Simulation summary

Q: What does r2SCAN give for Nd2PdPtO5 in P41 (temperature: 300)?
A: The lattice thermal conductivity along c at 300 K by the Boltzmann equation in r2SCAN is 6.67 W/(m K).